First-principles data

At the LAK + Boltzmann transport with a constant mean free path level, AuLa (Pnma, #62) (r2SCAN-relaxed structure, b < c < a) (remark: the same calculation in r2SCAN missed its lab check; a component's sign depends on the scattering that is assumed) shows a 295 K ordinary Hall coeff. (low field, B along a, − for electrons, + for holes) of -0.823 ×10⁻¹⁰ m³/C, an initial slope dρ_H/dB of the ordinary Hall resistivity for B ∥ b at 295 K (negative if electron-like) of 0.168 ×10⁻¹⁰ m³/C, a low-field ordinary Hall coefficient RH at 295 K for B ∥ c of -7.16 ×10⁻¹⁰ m³/C and an orientationally averaged weak-field ordinary Hall coefficient at 295 K of -2.61 ×10⁻¹⁰ m³/C.
At the HSE06 + Boltzmann transport with a constant mean free path level, ZrNiAl-type AlPdY (r2SCAN-optimized geometry) (remark: the same calculation in r2SCAN missed its lab check; may not be converged; so anisotropic that a polycrystal's value can lie far from the mean) shows a 295 K ordinary Hall coeff. (low field, B along a, − for electrons, + for holes) of 0.616 ×10⁻¹⁰ m³/C, a low-field ordinary Hall coefficient RH at 295 K for B ∥ c of 1.22 ×10⁻¹⁰ m³/C and an orientationally averaged weak-field ordinary Hall coefficient at 295 K of 0.817 ×10⁻¹⁰ m³/C.